DFT results

compound; symmetry; method; volume by a learned potential, on a structure that it relaxed and DFT didn't [Å³ per atom]; formation energy by a learned potential, on a structure that it relaxed and DFT didn't [eV per atom]; energy above rivals by a learned potential, on a structure that it relaxed and DFT didn't [meV per atom]; measured
B1 C2 Ca3 F1; Pnma, No. 62; a learned potential, on a structure that the potential relaxed and DFT didn't; 16.78; -0.914; 205; -
B4 Mn4 W3; I4/mmm, No. 139; a learned potential, on a structure that the potential relaxed and DFT didn't; 10.27; -0.171; 176; -
Cd1 Mn1 O4 Ti1; Pnma, No. 62; a learned potential, on a structure that the potential relaxed and DFT didn't; 13.11; -2.334; 76; -
Ba3 P2; R3̄c, No. 167; a learned potential, on a structure that the potential relaxed and DFT didn't; 40.27; -1.143; 58; Ba3 P2 (phase not stated): formation enthalpy -118 kcal/mol (298 K)